Simulation summary

| Formula | Symmetry | Method | Formation energy [eV/atom] |
|---|---|---|---|
| RuFeTaZr | No. 99 | r2SCAN | -0.32 |